DFT results

* cubic SnPtLi (#216): r2SCAN-L density of electronic states g(E) within roughly 0.4 eV on either side of the Fermi level 0.463 states/eV per atom
* AuSn3Te4 (R3m), neutral Te-on-Au antisite, 32-atom cell: r2SCAN+SOC density of electronic states g(E) within roughly 0.4 eV on either side of the Fermi level 0.271 states/eV per atom
* tetragonal PdRhFe2 (#123), substitutional platinum impurity at the palladium site, sublattice concentration 1/8: HSEsol density of electronic states g(E) within roughly 0.4 eV on either side of the Fermi level 0.355 states/eV per atom, total spin magnetic moment of the cell 0.000 μB, highest spin moment of any atom 3.637 μB
* Sc2ZnGa (P4/mmm): SOGGA density of electronic states g(E) within roughly 0.4 eV on either side of the Fermi level 0.654 states/eV per atom
* tetragonal Ni2KSe2 (#139): r2SCAN meta-GGA density of electronic states g(E) within roughly 0.4 eV on either side of the Fermi level 1.077 states/eV per atom
* orthorhombic Zn3Ir3Mg2 (#38): DFT (PBEsol) density of electronic states g(E) within roughly 0.4 eV on either side of the Fermi level 0.537 states/eV per atom
* hexagonal Ga2Mo2C (#194), substitutional oxygen impurity at the carbon site, 12.5% O doping: HSE06 hybrid DFT density of electronic states g(E) within roughly 0.4 eV on either side of the Fermi level 0.282 states/eV per atom
* tetragonal AlCuV (#107), neutral vanadium-site vacancy, supercell size: 27 atoms: OFR2 density of electronic states g(E) within roughly 0.4 eV on either side of the Fermi level 0.504 states/eV per atom
* WPt6Cu (P4/mmm): OFR2 density of electronic states g(E) within roughly 0.4 eV on either side of the Fermi level 0.721 states/eV per atom
* Pd3Rh4PtAg4 (Cm): DFT (PBEsol) density of electronic states g(E) within roughly 0.4 eV on either side of the Fermi level 1.255 states/eV per atom, G_VRH 73.41 GPa, aggregate Young's modulus Y (VRH) 195.9 GPa, highest zone-center phonon frequency of the computed cell 232.9 cm⁻¹, formation energy referenced to the P2/m phases of RhPtAg and PdRhAg -2.454 meV/atom, Poisson's ratio νH in the Hill approximation 0.335
* trigonal CoSi4 (#152), substitutional germanium impurity at the silicon site (site 2 of 3), sublattice concentration 1/24: DFT-LDA density of electronic states g(E) within roughly 0.4 eV on either side of the Fermi level 0.234 states/eV per atom
* D022 vanadium trialuminide: r2SCAN+rVV10 density of electronic states g(E) within roughly 0.4 eV on either side of the Fermi level 0.248 states/eV per atom
* cubic Ir3Nb (#221), substitutional rhodium impurity at the iridium site, sublattice concentration 1/24: r2SCAN meta-GGA density of electronic states g(E) within roughly 0.4 eV on either side of the Fermi level 0.399 states/eV per atom
* monoclinic NbMo2VS8 (#8), neutral vanadium on the molybdenum site (site 1 of 2), supercell size: 24 atoms: TASK density of electronic states g(E) within roughly 0.4 eV on either side of the Fermi level 0.354 states/eV per atom, spin polarization P close to the Fermi level -19.58 %, total spin magnetic moment of the cell 3.125 μB, highest spin moment of any atom 1.212 μB
* tetragonal Ga2Mg6Sr (#123), substitutional cadmium impurity at the magnesium site (site 1 of 3), sublattice concentration 1/24: r2SCAN meta-GGA density of electronic states g(E) within roughly 0.4 eV on either side of the Fermi level 0.364 states/eV per atom
* orthorhombic NiCoPd8Fe6 (#65): r2SCAN meta-GGA density of electronic states g(E) within roughly 0.4 eV on either side of the Fermi level 0.582 states/eV per atom, spin polarization P close to the Fermi level -57.55 %, highest spin moment of any atom 3.328 μB